Simulation summary

With PBEsol+DMFT, we obtain for Ru$_5$Co$_3$Ge$_2$Si$_6$ in #99 a largest long-lived d-shell local moment in the paramagnetic state of 0.306 Bohr magnetons and a largest instantaneous d-electron local moment of 1.414 Bohr magnetons.

With PBEsol+DMFT, we obtain for manganese aluminum in #221 a largest long-lived d-shell local moment in the paramagnetic state of 2.507 Bohr magnetons and a largest instantaneous d-electron local moment of 2.925 Bohr magnetons.

With PBEsol+DMFT, we obtain for neutral antisite Y on the Rh sublattice in Y$_3$Rh$_2$AgIn$_3$ in #157 (27-atom simulation cell) a largest long-lived d-shell local moment in the paramagnetic state of 0.044 Bohr magnetons and a largest instantaneous d-electron local moment of 1.178 Bohr magnetons.

Calculations on the (010) WVO$_4$ surface in #60 (5.5 Å slab) with PBEsol+DMFT (remark: not the ground state) yield a largest long-lived d-shell local moment in the paramagnetic state of 2.884 Bohr magnetons and a largest instantaneous d-electron local moment of 2.978 Bohr magnetons.

Calculations on Sc$_3$TiIr$_4$ in #123 with PBEsol+DMFT yield a largest long-lived d-shell local moment in the paramagnetic state of 0.116 Bohr magnetons and a largest instantaneous d-electron local moment of 1.545 Bohr magnetons.

Calculations on the (10$\bar{1}$1) ScFe$_6$Ge$_6$ surface in #191 (7.5 Å slab) with PBEsol+DMFT (remark: not the ground state) yield a largest long-lived d-shell local moment in the paramagnetic state of 2.074 Bohr magnetons and a largest instantaneous d-electron local moment of 2.471 Bohr magnetons.

With PBEsol+DMFT, we obtain for Cu$_3$VSTe$_3$ in #160 a largest long-lived d-shell local moment in the paramagnetic state of 0.085 Bohr magnetons and a largest instantaneous d-electron local moment of 1.824 Bohr magnetons.

Calculations on W-site Fe in tetragonal tungsten(VI) oxide in #129 (25% Fe doping) with PBEsol+DMFT yield a largest long-lived d-shell local moment in the paramagnetic state of 2.380 Bohr magnetons and a largest instantaneous d-electron local moment of 2.735 Bohr magnetons.

Calculations on the (100) AgCuTeO surface in #129 (3.8 Å slab) with PBEsol+DMFT yield a largest long-lived d-shell local moment in the paramagnetic state of 0.107 Bohr magnetons, a largest instantaneous d-electron local moment of 0.764 Bohr magnetons and an effective mass enhancement of 1.253.

Calculations on V substituting for Ta in TaO2 in I41/a (1 in 8) with PBEsol+DMFT yield a largest long-lived d-shell local moment in the paramagnetic state of 2.894 Bohr magnetons and a largest instantaneous d-electron local moment of 3.005 Bohr magnetons.

Calculations on Ba-site Sr in Ba$_2$NiSbO$_6$ in #139 (1-in-6 replacement) with PBEsol+DMFT yield a largest long-lived d-shell local moment in the paramagnetic state of 1.004 Bohr magnetons and a largest instantaneous d-electron local moment of 1.505 Bohr magnetons.

With PBEsol+DMFT, we obtain for the neutral Hf self-interstitial in Hf$_2$ZrTiO$_8$ in #111 (24-atom simulation cell) a largest long-lived d-shell local moment in the paramagnetic state of 0.073 Bohr magnetons and a largest instantaneous d-electron local moment of 1.270 Bohr magnetons.

With PBEsol+DMFT, we obtain for Cs$_2$CrHg$_2$Br$_4$ in #139 a largest long-lived d-shell local moment in the paramagnetic state of 3.957 Bohr magnetons and a largest instantaneous d-electron local moment of 4.029 Bohr magnetons.

With PBEsol+DMFT, we obtain for neutral H in an interstitial position in mercury chromite in #141 (28-atom simulation cell) a largest long-lived d-shell local moment in the paramagnetic state of 2.986 Bohr magnetons and a largest instantaneous d-electron local moment of 3.129 Bohr magnetons.

With PBEsol+DMFT, we obtain for Cr-site Cu in CrWN$_2$ in #8 (1-in-8 replacement) a largest long-lived d-shell local moment in the paramagnetic state of 2.644 Bohr magnetons and a largest instantaneous d-electron local moment of 2.978 Bohr magnetons.

With PBEsol+DMFT, we obtain for V$_2$MnRu$_3$ in #123 (remark: not the ground state) a largest long-lived d-shell local moment in the paramagnetic state of 3.768 Bohr magnetons and a largest instantaneous d-electron local moment of 3.901 Bohr magnetons.